UScS₃ [Cmcm, No. 63], antimony dopant on a sulfur site (site 1 of 2), 5.56% Sb by PBEsol+SOC -> density of states within about 0.4 eV of the Fermi level 1.089 states/eV per atom, net spin moment of the cell 11.75 μB, largest spin moment on one atom 1.893 μB, largest orbital moment on one atom, in size 2.751 μB